DFT results

1. rhombohedral As2STe2 (space group No. 166): diffusion Monte Carlo on cohesion (with LDA's fixed nodes, against r2SCAN+rVV10) change in cohesive energy on going from DFT to diffusion QMC -0.22 eV per atom